With rev-vdW-DF2, we obtain for Sc3InAl2N6 in C2 (-1% axial strain in the [001] direction) a harmonic mean of the directional hole effective masses of 0.535 m0.

Calculations on PbGeO2 in Cm with PBE0@PBE yield a theoretical bandgap of 2.96 eV.